DFT results

Crystal  Case  Theory  Remark  Result
(111) face of silicon with one hydrogen atom chemisorbed on every outermost atom  reaction Si-H* + Ta(NMe2)5 → Si-Ta(NMe2)4* + HNMe2 (ligand exchange on a hydrogen-ended surface), cell area 1.15 nm²  HSE06-D3(BJ)//r²SCAN+rVV10  not checked against measurements  initial-state adsorption energy ΔE_ads (negative if energetically favourable) -0.76 eV; ΔE_rxn (separated reactants → separated products) 0.19 eV; energy of the separated products relative to the separated reactants for the best site identified 0.12 eV; reaction energy ΔE_r before product desorption, referenced to the separated reactants -0.30 eV; energy cost of releasing the product molecule from the surface into the gas phase 0.48 eV
α-cristobalite SiO2(101) with 4.9 single silanols per nm²  reaction O-Mn(EtCp)* + H2S → O-Mn(SH)* + EtCpH (co-reactant's ligand exchange; following O-H* + Mn(EtCp)2 → O-Mn(EtCp)* + EtCpH; the grafted Mn is bonded to one O and one OH of the surface), 1.63 nm² cell  HSE06-D3(BJ)//r²SCAN+rVV10  not checked against measurements  binding energy before reaction (negative if bound) -0.56 eV; ΔE_rxn from the separated reactants to the separated products 0.17 eV; ΔE_rxn from the separated reactants to the separated products, at the most favourable site found -0.03 eV; energy of the adsorbed products relative to the separated reactants, before desorption -0.65 eV; E_des (product) 0.82 eV
Ge(111), with one H on each top Ge atom  etch step (*Ge)SiH2Cl + H(g) → *Ge• + SiH3Cl(g) (H• breaking the last Si-Ge back bond, from the Si side), 1.25 nm² cell  RPBE//r²SCAN+rVV10  not checked against measurements  initial-state adsorption energy E_ads (negative values indicate binding) 0.04 eV; ΔE_rxn (separated reactants → separated products) -1.60 eV; ΔE from separated reactants to adsorbed products, prior to desorption -1.46 eV; reaction energy of the product desorption step -0.14 eV
β-Si3N4(0001) with respective NH2 and NH surface densities of 6.0 and 6.0 nm⁻²  reaction N-H* + AlH3(NEtMe2) → N-AlH2(NEtMe2)* + H2 (first ligand exchange), cell area 1.50 nm²  RPBE//r²SCAN+rVV10  not checked against measurements  initial-state adsorption energy ΔE_ads (negative if energetically favourable) -0.01 eV; ΔE_rxn (separated reactants → separated products) -0.25 eV; energy of the separated products relative to the separated reactants for the best site identified -0.17 eV; reaction energy ΔE_r before product desorption, referenced to the separated reactants 0.20 eV